First-principles data

formula & system & theory & remark & result \\
\hline
Si$_{0.5}$Ge$_{0.5}$(100)-(2×1) with one F per dimer atom & etch step (*Ge)(*GeF)(*Si)SiF + HF(g) → (*Ge)(*Si)SiF2 + *GeHF (HF breaking the Si-Ge dimer bond), site with one Si atom initially bonded to one F (1.59 Å), one Si (2.36 Å) and two Ge (2.39, 2.47 Å), 1.22 nm² surface cell & transition-state theory on ωB97M-V//r2SCAN+rVV10 & r2SCAN+rVV10 missed its lab check on barriers; one random arrangement of the alloy & log10(rate/s⁻¹) per free site, from the gas at 1 Torr and 25 °C -12.7; log10(rate/s⁻¹) per free site, from the gas at 1 Torr and 250 °C -6.0; log10(rate/s⁻¹) per free site, from the gas at 1 Torr and 600 °C -2.3; log10 of the unimolecular rate constant in s⁻¹ at 25 °C, adsorbed state to transition state -9.9; log10 of the unimolecular rate constant in s⁻¹ at 250 °C, adsorbed state to transition state -0.2; log10 of the unimolecular rate constant in s⁻¹ at 600 °C, adsorbed state to transition state 5.0 \\
Cl-covered Si(001)-2×1 & reaction GeH4(g) + Cl* → H* + GeH3Cl(g) (exchange with a surface group; the two bonds swap partners) at a surface Si atom, 2.36 nm² cell & transition-state theory on r2SCAN+rVV10 & not checked against measurements & log10(rate/s⁻¹) per free site from the gas at 1 Torr, 400 °C -8.8; log10(rate/s⁻¹) per free site from the gas at 1 Torr, 600 °C -6.0; log10(rate/s⁻¹) per free site from the gas at 1 Torr, 800 °C -4.2; log10(rate/s⁻¹) per free site from the gas at 1 Torr, 1000 °C -3.0 \\